DFT results

Within PBEsol on HSE06 geometries, the vacancy-Hf pair (V(Al)–Hf(Al)) in theta-Al2O3 (charge -1, spin 1/2, on the Al site with 4 O at a mean 1.77 Å and the Al site with 6 O at a mean 1.93 Å, about Cs symmetry, nucleus: Al with 4 O at 1.75 to 1.79 Å, 4.33 Å from the atom with the most spin, mean of 2 alike) is found to have a ²⁷Al C_Q of 5.45 MHz and a Voronoi spin population of the atom of 0.001 electrons.

A Sn dopant on an Al site in wurtzite AlN (charge 0, spin 1/2, about Cs symmetry, nucleus: Al with 4 N at 1.89 to 1.90 Å, 5.24 Å from the atom with the most spin, mean of 2 alike) was studied in PBEsol on HSE06 geometries (remark: this charge is never the stable one), where its ²⁷Al C_Q equals 1.58 MHz and its Voronoi spin population of the atom equals 0.003 electrons.